ordered Mg₀.₂Cd₀.₄Zn₀.₄Se (No. 160) by r2SCAN => lowest q = 0 optical phonon frequency ν_opt (minus sign if imaginary) 27.29 cm⁻¹, lattice thermal conductivity (κxx + κyy + κzz)/3 at room temperature 5.214 W/m-K, κph(300 K) perpendicular to the c axis 6.075 W/m-K, mean κ_lat of the monoisotopic crystal at room temperature 5.381 W/m-K
Cs₂Cd₂SPo₂ (No. 12), under uniaxial strain of +3% in the [001] direction, other dimensions fixed by PBEsol => lowest q = 0 optical phonon frequency ν_opt (minus sign if imaginary) 28.14 cm⁻¹
Zn3InAl (P63mc) by PET-OMat-S (machine-learned potential) => lowest q = 0 optical phonon frequency ν_opt (minus sign if imaginary) 15.88 cm⁻¹
MgCa₃O₄ (No. 215) by PBEsol => lowest q = 0 optical phonon frequency ν_opt (minus sign if imaginary) 162.2 cm⁻¹
Al₆PAs₅ (No. 156) by PBEsol => lowest q = 0 optical phonon frequency ν_opt (minus sign if imaginary) 44.22 cm⁻¹, lattice thermal conductivity (κxx + κyy + κzz)/3 at room temperature 40.88 W/m-K, κph(300 K) perpendicular to the c axis 46.78 W/m-K, mean κ_lat of the monoisotopic crystal at room temperature 40.88 W/m-K
ordered CuIn₀.₅Al₀.₅S₂ (No. 121), keeping the Cu₂GaAlS₄ lattice by r2SCAN => lowest q = 0 optical phonon frequency ν_opt (minus sign if imaginary) 66.53 cm⁻¹
Ga₃GeCN₃ (No. 6), pressurized to 3 GPa by PBEsol => lowest q = 0 optical phonon frequency ν_opt (minus sign if imaginary) 136.5 cm⁻¹, orientationally averaged electronic relative permittivity εr,∞ 6.321, orientationally averaged refractive index in the long-wavelength limit 2.514
ordered Cs₀.₅Rb₁.₅Se (No. 115) by HSEsol => lowest q = 0 optical phonon frequency ν_opt (minus sign if imaginary) 44.82 cm⁻¹
ordered ZnS₀.₇₅Te₀.₂₅ (No. 160), uniaxial [0001] strain of -3% by PBEsol => lowest q = 0 optical phonon frequency ν_opt (minus sign if imaginary) 37.44 cm⁻¹
In2Al2SbAs3 (P-4m2), +1.5% uniaxial strain along [001] by MACE-MPA-0 (machine-learned potential) => lowest q = 0 optical phonon frequency ν_opt (minus sign if imaginary) 41.78 cm⁻¹
NaSc₂BiO₆ (No. 146), pressurized to 4 GPa by SevenNet-0 (machine-learned potential) => lowest q = 0 optical phonon frequency ν_opt (minus sign if imaginary) 138.6 cm⁻¹
CdScAsS (R3m) by HSE06 => lowest q = 0 optical phonon frequency ν_opt (minus sign if imaginary) 43.29 cm⁻¹
zinc-blende indium(III) nitride, under biaxial strain of +1.6% in the (001) plane by r2SCAN => lowest q = 0 optical phonon frequency ν_opt (minus sign if imaginary) 438.7 cm⁻¹
Zn₂F₃I (No. 8) by PET-MAD-S 1.6+D3(BJ) (machine-learned potential) => lowest q = 0 optical phonon frequency ν_opt (minus sign if imaginary) -28.31 cm⁻¹
Zr₃Mg₂ (No. 166) by MACE-MPA-0 (machine-learned potential) => lowest q = 0 optical phonon frequency ν_opt (minus sign if imaginary) 105.4 cm⁻¹
Sr₂ZnO₂Cl₂ (No. 12) by r2SCAN+D3(BJ)-ATM => lowest q = 0 optical phonon frequency ν_opt (minus sign if imaginary) 86.13 cm⁻¹, orientationally averaged electronic relative permittivity εr,∞ 3.235, orientationally averaged refractive index in the long-wavelength limit 1.799
A15 Ti₃Sb by HSE06 => lowest q = 0 optical phonon frequency ν_opt (minus sign if imaginary) 87.95 cm⁻¹
CaMnF₆ (No. 148), uniaxial [0001] strain of -4.5% by r2SCAN (remark: doubtful: two programs disagree under PBEsol) => lowest q = 0 optical phonon frequency ν_opt (minus sign if imaginary) 100.1 cm⁻¹
RbCd₃ZnPAs₂ (No. 25) by optB88-vdW => lowest q = 0 optical phonon frequency ν_opt (minus sign if imaginary) -99.95 cm⁻¹
Ga4AlSb5 (Imm2) by r2SCAN => lowest q = 0 optical phonon frequency ν_opt (minus sign if imaginary) 49.98 cm⁻¹
Li5Pd (P-62m) by HISS+SOC => lowest q = 0 optical phonon frequency ν_opt (minus sign if imaginary) 117.0 cm⁻¹
MgZrZn₂ (No. 123) by PET-MAD-S 1.6 (machine-learned potential) => lowest q = 0 optical phonon frequency ν_opt (minus sign if imaginary) 122.6 cm⁻¹
L12 TiNi3 (Pm-3m) by PET-OMat-S (machine-learned potential) => lowest q = 0 optical phonon frequency ν_opt (minus sign if imaginary) 199.7 cm⁻¹
Sr₂Ca₂SbBiO (No. 107), uniaxial [001] strain of -2% by r2SCAN => lowest q = 0 optical phonon frequency ν_opt (minus sign if imaginary) 66.22 cm⁻¹
Ba₃Cd₃SbAs₂H₃ (No. 146) by HSEsol => lowest q = 0 optical phonon frequency ν_opt (minus sign if imaginary) 60.69 cm⁻¹
ordered Ga₀.₂₅Al₀.₇₅N (No. 215) by r2SCAN => lowest q = 0 optical phonon frequency ν_opt (minus sign if imaginary) 247.2 cm⁻¹, lattice thermal conductivity (κxx + κyy + κzz)/3 at room temperature 127.2 W/m-K, mean κ_lat of the monoisotopic crystal at room temperature 133.7 W/m-K
GaPOS₃ (No. 1), under uniaxial strain of +2.4% in the [001] direction, other dimensions fixed by PBEsol => lowest q = 0 optical phonon frequency ν_opt (minus sign if imaginary) 83.81 cm⁻¹, orientationally averaged electronic relative permittivity εr,∞ 4.899, orientationally averaged refractive index in the long-wavelength limit 2.213
ordered Zn₀.₂₅Hg₀.₇₅Se (No. 38) by r2SCAN => lowest q = 0 optical phonon frequency ν_opt (minus sign if imaginary) 11.16 cm⁻¹
YGaO2Te (P4mm) by PBEsol => lowest q = 0 optical phonon frequency ν_opt (minus sign if imaginary) 91.16 cm⁻¹
Ga₃B₄P₇ (No. 119), under biaxial strain of -1% in the (100) plane by MACE-MPA-0 (machine-learned potential) => lowest q = 0 optical phonon frequency ν_opt (minus sign if imaginary) 70.45 cm⁻¹
NdIrSi₃ (No. 107), keeping the NdCoSi₃ lattice by r2SCAN => lowest q = 0 optical phonon frequency ν_opt (minus sign if imaginary) 124.3 cm⁻¹
Sn₃S₅Te (No. 157) by rVV10 => lowest q = 0 optical phonon frequency ν_opt (minus sign if imaginary) 56.69 cm⁻¹